Simulation summary

Within r²SCAN, TaLiO3 [P4/mbm, No. 127] (remark: doubtful: it includes the strain energy of another functional's geometry) is found to have an energy relative to the R3c structure of 94.98 meV/atom.